Calculated properties

NH<sub>2</sub>NH/Ru(0001) precovered with tmm at a density of 2.9 nm⁻², 1.02 nm² cell, tmm: trimethylenemethane
functional: rev-vdW-DF2
minimum bond length from adsorbed-species nitrogen to surface ruthenium: 2.14 Å
intra-adsorbate N–H bond length: 1.03 Å
N-N bond length of the adsorbed species: 1.45 Å

atomic N adsorbed on Al/Ru-terminated RuAl(110)
functional: rev-vdW-DF2
minimum bond length from adsorbed-species nitrogen to surface ruthenium: 1.86 Å
minimum bond length from adsorbed-species nitrogen to surface aluminum: 2.03 Å